DFT results

| Compound | Symmetry | System | Theory | Remark | Result |
|---|---|---|---|---|---|
| aqueous cleavage of the B-N bond of B(NH2)2-NHB(NH2)2 (a cluster model of boron nitride) by water | - | associative reaction in pure water with 3 more waters included explicitly | PBE0-D3(BJ)/SMD//B3LYP-D4 | this method missed its lab check | ΔGPC relative to isolated reactants (T = 25 °C) -19.4 kJ mol⁻¹ |
| aqueous [Cu(C3H4N2)3(H2O)2]²⁺ ion | - | square pyramidal, doublet, ligand bound by 3 ring N, protonated at ring N ×3; ligand, in any protonation state: imidazole | B3LYP-D4/C-PCM with 12 explicit outer waters | - | mean Cu–N_ring bond distance 2.003 Å; ⟨r(Cu–OH2)⟩ 2.197 Å; number of hydrogen bonds donated to outer-sphere water molecules 6; count of accepted hydrogen bonds from outer-sphere water 1 |
| hexagonal La2O3 | #164 | Sn-on-La substitution (SnLa), total magnetic moment 1 μB for q = -2 and 0 μB for q = -3 | DFT-HSE06 | one charge is never the lowest (negative U); the same atoms are lower as another defect; the host also self-traps holes; such values missed their lab check | photoluminescence linewidth at 0 K for recombination of a valence-band hole with the defect in charge state -3 0.40 eV |
| zinc-blende GaAs | F-43m | Te on As's site next to a vacancy of Ga, net spin 1 μB at charge -1 and 0 μB at charge -2 | DD-r²SCAN | from an extrapolated curve; such barriers missed their lab check, and real ones can be far lower | classical barrier for electron capture at charge state -1 (configuration-coordinate diagram) 0.21 eV; Marcus-theory energy barrier to electron capture, initial charge -1 0.51 eV; non-radiative hole-capture barrier by Marcus theory, starting from charge state -2 0.15 eV |